First-principles data

amorphous phase of Al2SiO5, one triplet O2 molecule, bottleneck of one simulation box, ring composition Al3Si4O7, nearest atom of the unperturbed glass 1.56 Å from the center, minimum guest–host separation r(O···O) = 2.28 Å; rev-vdW-DF2 on r²SCAN+rVV10 geometries (remark: not checked against measurements; a learned potential made the glass; bonds of the glass change; the search can miss sites where the gas takes an electron or reacts); permeation energy barrier ΔE_perm (top of the easiest pathway through the glass, with the free gas as zero): 2.72 eV
bare α-Al2O3(0001), C atom (bonded to H, 2 C and Pt; one of 3 alike) of intact adsorbed Pt(MeCp)Me3, coverage 0.73 per nm²; PBEsol ΔSCF on r²SCAN+rVV10 geometries (remark: not checked against measurements); core-level C 1s binding-energy shift (relative to C bonded to H, 2 C and Pt in gaseous Pt(MeCp)Me3, 1.41, 1.43 and 2.33 Å from its heavy neighbours): -0.10 eV
TaN [P-6m2], dissolved W, rich limits set by the pure elements or spontaneous vacancies, ignoring other compounds; optB86b-vdW on r²SCAN geometries (remark: not checked against measurements); activation energy for interstitial diffusion at equilibrium under Ta-rich conditions, referenced to the most stable site: 14.29 eV; activation energy for interstitial diffusion at equilibrium under N-rich conditions, referenced to the most stable site: 16.96 eV
GaInO4Zn [R3m], Sn dopant on a Zn site, ordered model, q = +2, n_def = 1×10²⁰ cm⁻³, without phonon-carrier scattering; r²SCAN + T-matrix and Boltzmann transport (remark: this method missed its lab check on dopants that give free carriers; the defect's scattering is probably a little low; the real, disordered material conducts heat much less well); mean defect-induced phonon scattering rate at 0.5 THz: 0.015 ns⁻¹; mean defect-induced phonon scattering rate at 1 THz: 0.24 ns⁻¹; mean defect-induced phonon scattering rate at 1.5 THz: 1.4 ns⁻¹; mean defect-induced phonon scattering rate at 2 THz: 8.4 ns⁻¹; mean defect-induced phonon scattering rate at 3 THz: 48 ns⁻¹; mean defect-induced phonon scattering rate at 4 THz: 36 ns⁻¹
a Ga dangling bond (backed by two As and one O) near the interface of Al2O3 on Ga-terminated GaAs(001), 0.8 Å into the GaAs from interface 1, the upper cation-terminated (001) face of GaAs against Al2O3, total charge 0, reaction: Ga• + H2O → Ga-OH + H; HISS + transition-state theory with a kT/h prefactor (remark: one path at one site in one model; the released atom ends up bonded, not free; an end point may not be fully relaxed; more than one step, with one saddle converged; the products have a lower arrangement; not checked against measurements); log10 of the ZPE-corrected reverse rate constant in s⁻¹ at 125 °C: 7.7; log10 of the ZPE-corrected reverse rate constant in s⁻¹ at 400 °C: 10.1
porous OSG low-k dielectric (SiCOH) with Si:CH3 = 3:2 (represented by Si27C18O45H54), reaction Si-CH3 + H2O → Si-OH + CH4 of one molecule with one Si-CH3 bond, reaction product from one 1.84 Å bond picked for low TS energy, with 3 O and 1 C on the attacked Si and 3 H and 1 Si on the leaving C, whose other bonds made 110°, 111° and 111° with the reacting bond; r²SCAN+rVV10 (remark: the glass is a bond-switching model); QTAIM charge of the attacked Si center: 3.26 e; QTAIM charge of the molecule's O atom: -1.45 e
gaseous GeMe3(SiCl3)⁺, doublet, cation of: trimethyl(trichlorosilyl)germane; ωB97X-D3(BJ); Ge partial atomic charge (Hirshfeld): 0.46 e; net charge on each methyl ligand from Hirshfeld population analysis: 0.04 e; Hirshfeld charge on the trichlorosilyl ligand: 0.43 e; Ge Hirshfeld spin population: 0.27; spin population (Hirshfeld) of each Me ligand: 0.05; Hirshfeld spin population on the trichlorosilyl ligand: 0.58
Mo(110) (clean surface), reaction BuCCH → C6H9* + H* (by C-H scission; BuCCH = 1-hexyne), 1.12 nm² periodic slab, gas held at 10 Pa; transition-state theory on optB88-vdW//r²SCAN+rVV10 (remark: r2SCAN+rVV10 missed its lab check on sticking probabilities; assumes that the H is carried off); base-10 logarithm of the per-site net rate in s⁻¹ at 150 °C, assuming no competing reactions: 1.6; base-10 logarithm of the per-site net rate in s⁻¹ at 250 °C, assuming no competing reactions: 3.7; base-10 logarithm of the per-site net rate in s⁻¹ at 350 °C, assuming no competing reactions: 4.3; base-10 logarithm of the per-site net rate in s⁻¹ at 450 °C, assuming no competing reactions: 4.3
the reaction chain-C6* → 2 CCC* on Al/Rh-terminated RhAl(110), chain-C6: a chain of bare carbon atoms; harmonic transition-state theory on rev-vdW-DF2 (remark: this method missed its lab check on barriers; a much lower path may exist); log10 of the forward rate constant in s⁻¹ at 200 °C: -11.3; log10 of the forward rate constant in s⁻¹ at 300 °C: -7.3; log10 of the forward rate constant in s⁻¹ at 400 °C: -4.5; log10 k_b (s⁻¹ per site, unit coverages) at 300 °C: 7.7
a-SiO2 with a surface OH coverage of 4.1 per nm², reaction Mo(CO)6 → Mo(CO)5* + CO at a full inhibitor layer of methanesulfonic acid (bound by MeSO3H + OH* → CH3SO3* + H2O; 3.4 per nm²), 1.45 nm² periodic slab, gas held at 10 Pa; transition-state theory on optB88-vdW//r²SCAN+rVV10 (remark: not checked against measurements; one patch of a glass that a learned potential made; the slab has a lower form; with estimated vibrations); log10 of the rate constant from the adsorbed state in s⁻¹ at 250 °C: -7.0
fluorinated bixbyite In2O3(111), with 3.4 F per nm², ligand transfer F* + Sn(acac)2 → acac* + SnF(acac), which hands acac to a top In atom (originally bonded to 3 O and 3 F), 1.78 nm² cell; HSE06-D3(BJ)//r²SCAN+rVV10 (remark: r2SCAN+rVV10 missed its lab check on barriers; a higher saddle may lie on the way; a lower path may exist; the barrier may be largely the molecule's release from another site); activation energy from the adsorbed state: 0.93 eV; saddle-point energy relative to the separated reactants: -0.65 eV; activation energy of the reverse reaction, measured from the adsorbed products: 1.47 eV
ferroelectric orthorhombic HfO2, defect pair of a C dopant on an O site and a H interstitial, charge -3, at a 4-fold site of O, C1 symmetry, atom: the defect's H, with 3 Hf and 5 O as neighbours; r2SCAN; on-site force constant along the stiffest axis (all other atoms fixed): 8.40 eV/Å²; intermediate principal value of the onsite force-constant tensor Φ_ii (all other atoms clamped): 5.91 eV/Å²; on-site IFC (softest axis, other atoms fixed): 4.01 eV/Å²; decrease in harmonic zero-point energy on replacing hydrogen with deuterium: 68 meV
zinc blende GaSb, Cl interstitial; DD-RSH-CAM (remark: a lower state may be missing; this method missed its lab check); upper limit of the stable charge-state range: 1 e; lowest charge state that is stable: -1 e
CaZrO3 (perovskite), (001) film, +1% epitaxial strain, P21/m phase, pseudocubic a ≤ b, monodomain, at constant strain and T = 0 K; PBEsol (remark: not checked against measurements); isotropic average of the static dielectric tensor: 50.4; through-thickness static relative permittivity: 29.6; static dielectric constant along a: 37.7; static relative permittivity along the b axis: 83.9; total (ionic + electronic) dielectric constant in the c direction: 29.5
amorphous Si3N4 surface with 4.3 NH2 nm⁻² and 4.3 NH nm⁻², reaction [C2H3O2]* + Mo(NtBu)2(NMe2)2 → NMe2* + [C2H3O2]Mo(NtBu)2(NMe2) (Mo(NtBu)2(NMe2)2 = bis(tert-butylimido)bis(dimethylamido)molybdenum) at a full inhibitor layer of acetic acid (bound by AcOH + NH2* → C2H3O2* + NH3; 4.3 per nm²), less one molecule per cell,, 1.16 nm² supercell; rev-vdW-DF2//r²SCAN+rVV10 (remark: not checked against measurements; an unconfirmed saddle; its edge-sharing tetrahedra may be unusually reactive; one patch of a glass that a learned potential made; the slab has a lower form); ΔE‡ relative to the separated reactants: 1.55 eV; activation barrier from the adsorbed state: 2.39 eV
diamond cubic Si [Fd-3m], In on Si's site next to interstitial C, in its lowest form at each charge; HSE06; ε(0/-1) − E_VBM at ΔV/V = -1.5% (hydrostatic): 0.628 eV; ε(0/-1) − E_VBM at ΔV/V = +1.5% (hydrostatic): 0.649 eV; charge transition level ε(0/-1) relative to the VBM at -2% biaxial strain in the (001) plane, most favorable defect orientation: 0.476 eV; charge transition level ε(0/-1) relative to the VBM at +2% biaxial strain in the (001) plane, most favorable defect orientation: 0.458 eV; CTL (0/-1) from the valence band edge at -1% strain, [110] uniaxial loading, most favourable orientation: 0.556 eV; CTL (0/-1) from the valence band edge at +1% strain, [110] uniaxial loading, most favourable orientation: 0.595 eV
the second transition state in the aqueous cleavage of the Si-Si bond of SiH2(OH)-SiH3 (a cluster model of silicon) by water, 3 further explicit waters, in pure water, direct path with no adduct; at this point: 2 H transfers; ωB97M-V/SMD//B3LYP-D4; intrinsic atomic orbital (IAO) charge on the Si center: 1.37 e; net atomic charge of the leaving Si from IAO population analysis: -0.12 e
amorphous Ga-Zn oxide (Ga:Zn = 2:1), Zn atom (bonded to 4 O; to 5 O without the defect; 2.58 Å from the defect) at an O vacancy holding one H (charge +1; as H on metal; the missing O was bonded to 2 Ga and 2 Zn; nearest metals Ga at 1.8 Å, Zn at 2.1 Å, Ga at 2.4 Å, Zn at 2.6 Å and Ga at 3.4 Å); r2SCAN (remark: not checked against measurements; a learned potential made the glass; without the cell's charged background, about 0.2 eV higher per unit of positive charge; with the core hole its sign may differ); initial-state Zn 1s core-level binding energy shift relative to the Zn average in the defect-free film: -0.56 eV; initial-state zinc 1s core-electron binding energy minus that of the same atom without the defect: -0.13 eV
lone tantalum atom on a free-standing one-layer 1T-HfSe2 membrane with two Se vacancies, one in each face and as near each other as possible; r²SCAN+rVV10 (remark: not checked against measurements; the empty opening is metastable); through-sheet diffusion barrier from where the atom lands: 1.31 eV
hydrogen loss from adsorbed SiHI (SiHI* → SiI* + H*) on the Si/Ti-terminated C54-TiSi2(131) slab with bulk axes a < b < c; harmonic transition-state theory on RPBE//rev-vdW-DF2; log10 of the forward rate constant in s⁻¹ at 200 °C: 5.3; log10 of the forward rate constant in s⁻¹ at 300 °C: 6.7; log10 of the forward rate constant in s⁻¹ at 400 °C: 7.8
(001)-oriented TiO2/HfO2 superlattice in the rutile structure, I-4 phase, 2/2 cation-layer periodicity, no external stress, ideal rutile frame with a ≤ b; PBEsol on r²SCAN+rVV10 geometries (remark: not checked against measurements; functionals give different space groups); a-axis Born effective charge averaged over the Ti atoms: 6.22 e; site-averaged b-axis Born effective charge of titanium: 6.22 e; avg. Ti Born effective charge (BEC, cc component): 6.45 e; a-axis Born effective charge averaged over the Hf atoms: 5.41 e; site-averaged b-axis Born effective charge of hafnium: 5.41 e; avg. Hf Born effective charge (BEC, cc component): 7.16 e
Al0.25Ga0.75N with SiO2 films on its polar faces, model's only N atom bonded to two Al, one Ga and one Si in the Al0.25Ga0.75N in a stack; PBEsol on HSE06 geometries (remark: atoms' shifts narrowly missed their lab check; one small model of the interface); initial-state N 1s binding-energy shift (relative to the mean line inside the Al0.25Ga0.75N): -0.38 eV
MgO [Fm-3m], P on O's site, net spin 0 μB at charge +3 and 1 μB at charge +2; HSE06 (remark: it has rearranged away from the named sites; one charge is never the lowest (negative U)); mass-weighted structural difference ΔQ = (Σ m_i ΔR_i²)^½ between charge states +3 and +2: 8.99 amu^½ Å; ΔR_max between charge states +3 and +2: 1.13 Å
bond scission of adsorbed OBO that gives BO* and O* on ruthenium (10-15); RPBE//rev-vdW-DF2; activation energy from the adsorbed reactant: 1.05 eV
the gas-phase dissociation InF(NH2) → In(NH2) + F; B2GP-PLYP-D3(BJ)//ωB97X-D3(BJ) (remark: not checked against measurements); bond dissociation energy at 0 K: 3.05 eV
a-In-Ga-O (cation ratio In:Ga = 1:1), O atom (bonded to 2 In and 1 Ga; 2.92 Å from the defect) at an O vacancy holding one H (charge -1; as H on metal; the missing O was bonded to 4 In; nearest metals In at 2.1 Å, In at 2.3 Å, In at 2.3 Å, In at 2.6 Å and Ga at 3.1 Å); r2SCAN (remark: not checked against measurements; a learned potential made the glass; it may ionize in a larger cell; metals trap two of the electrons, and in HSE06 such forms are almost never as stable as charge +1; without the cell's charged background, about 0.2 eV higher per unit of positive charge; with the core hole its sign may differ); initial-state O 1s core-level binding energy shift relative to the O average in the defect-free film: -0.20 eV; initial-state oxygen 1s core-electron binding energy minus that of the same atom without the defect: 0.10 eV
amorphous HfO2 and amorphous SiO2 between TiN(001) electrodes with 1.7 more O per nm², Ti atom (bonded to 1 O at 1.89 Å and 6 N at 2.05 to 2.34 Å; bonded to the added O; 2.1 Å into the electrode from the electrode's outer plane against the amorphous HfO2) at interstitial O (3.2 Å into the electrode from the electrode's outer plane against the amorphous HfO2) in a stack; r²SCAN ΔSCF (remark: atoms' shifts narrowly missed their lab check; one small model of the interface); XPS binding-energy shift of Ti 2p from the same atom's defect-free value: 0.28 eV
(Mg, Nb)-codoped w-GaN with Mg on 8.33% and Nb on 4.17% of cation sites, zero stress, one Ga42Mg4Nb2N48 special quasirandom structure (SQS); r²SCAN+rVV10; mean Z*_⊥(N), perpendicular to c: -2.65 e; mean Born effective charge of nitrogen parallel to the c axis: -2.79 e
Ti(CH3CH(CH3)OH)N adsorbed on N/Ti-terminated TiN(100); rev-vdW-DF2; closest Ti(ads)–N(surf) contact: 1.95 Å; shortest bond between an Ti atom of the adsorbate and an Ti atom of the surface: 2.75 Å; closest N(ads)–Ti(surf) contact: 1.90 Å; max. C-C bond length (adsorbate): 1.52 Å; Ti-O bond length of the adsorbed species: 2.14 Å; C-O bond length of the adsorbed species: 1.48 Å
aqueous half-reaction [RuO4] + H2O + H⁺ + e⁻ ⇌ [RuO3(OH)(H2O)]; r²SCAN-D4/SMD//B3LYP-D4 with no outer waters (remark: the same calculation in ωB97M-V/SMD missed its lab check; the method's mean absolute error on like measurements is 0.26 V); E°_red (vs. SHE): 0.51 V
nitrogen incorporated in place of oxygen in an amorphous In-Zn-O network (In-to-Zn ratio of 1 to 3), O site originally coordinated by three Zn at 1.98, 2.03 and 2.04 Å and one In at 2.06 Å; r2SCAN (remark: a learned potential made the glass; not checked against measurements, and a related check on crystals missed; one site in one model); ΔE_rxn of O vacancy filling (½N2 reference, charge 0 → -1, E_F = E_C, negative when favored): 1.18 eV; ΔE_rxn of O vacancy filling (½N2 reference, charge +2 → -1, E_F = E_C, negative when favored): 2.22 eV
gas-phase reaction ZrCp2Cl2 → ZrCp2Cl + Cl; PBE0-D3(BJ); d_reactant(Zr-Cl), leaving ligand: 2.417 Å; total Wiberg-Mayer bond order to the leaving ligand: 0.85; k_rel (relaxed force constant) of the bond undergoing dissociation: 170 N/m; total Bader charge of the departing ligand in the reactant complex: -0.67 e; electronic dissociation energy with fragments kept at their geometries in the reactant: 469 kJ/mol